At the DFT (r2SCAN) level, LiF (space group P42/mnm, #136) shows a mass per unit volume of 2.10 g/cm³ and a cohesive energy of 4.36 eV atom⁻¹. In the lab, LiF (Fm-3m) shows a cohesive energy of 202.11 kcal/mol (single crystal, 0 K). In the lab, LiF (cubic, Fm-3m) shows a density of 2.64 g/cm³ (298 K).